{"formula": "Sr2Ti3O8", "sg": "C2/m", "case": "In substituting for Ti (site 2 of 2), 1 in 6", "xc": "DFT-r2SCAN", "substitution energy [eV]": 7.1}